compound  symmetry  system  method  result
ordered Mg0.2Cd0.8Se  R3m, no. 160  -  HISS  wavenumber of the lowest-lying optical phonon at the Brillouin zone centre (negative if imaginary) 26.77 cm-1
Sb2S2Se  R-3m  -  SevenNet-0+D3(BJ) (machine-learned potential)  wavenumber of the lowest-lying optical phonon at the Brillouin zone centre (negative if imaginary) 34.20 cm-1
BeIn2SnAs2P2  C2, no. 5  at 1 gigapascals  PET-OMat-S (machine-learned potential)  wavenumber of the lowest-lying optical phonon at the Brillouin zone centre (negative if imaginary) 67.47 cm-1
LaAg2GaS4  I-4, no. 82  -  MACE-MPA-0 (machine-learned potential)  wavenumber of the lowest-lying optical phonon at the Brillouin zone centre (negative if imaginary) 27.29 cm-1
Pd4Se  P-421c  +3.6% uniaxial strain along [001], other dimensions held  PBEsol  wavenumber of the lowest-lying optical phonon at the Brillouin zone centre (negative if imaginary) 66.29 cm-1
In3Ga2Al2Sb7  R3m, no. 160  -  r2SCAN  wavenumber of the lowest-lying optical phonon at the Brillouin zone centre (negative if imaginary) 23.99 cm-1
BaCoNiP2  I-4m2, no. 119  -  SevenNet-l3i5 (machine-learned potential)  wavenumber of the lowest-lying optical phonon at the Brillouin zone centre (negative if imaginary) 74.02 cm-1
CdI2-type hafnium(IV) selenide  -  uniaxial [11-20] strain of -1%  r2SCAN+D3(BJ)  wavenumber of the lowest-lying optical phonon at the Brillouin zone centre (negative if imaginary) 106.0 cm-1; κ_l,avg (300 K) 8.731 W/m·K; lattice thermal conductivity κ_⊥ (normal to c) at 300 K 12.03 W/m·K; lattice thermal conductivity κ_L along c at 300 K 2.138 W/m·K; average κ_L at 300 K (isotopically pure) 8.826 W/m·K
ordered Mg0.25Zn0.75Te  P-43m, no. 215  +3% biaxial strain parallel to (110), zero out-of-plane strain  PBEsol  wavenumber of the lowest-lying optical phonon at the Brillouin zone centre (negative if imaginary) 55.91 cm-1
RbNiH  Cmcm  -  PBEsol  wavenumber of the lowest-lying optical phonon at the Brillouin zone centre (negative if imaginary) 39.79 cm-1
YAuAgAl  F-43m, no. 216  -  WC  wavenumber of the lowest-lying optical phonon at the Brillouin zone centre (negative if imaginary) 83.21 cm-1
Ti2MoS5Se  P3m1, no. 156  -  rVV10  wavenumber of the lowest-lying optical phonon at the Brillouin zone centre (negative if imaginary) 29.61 cm-1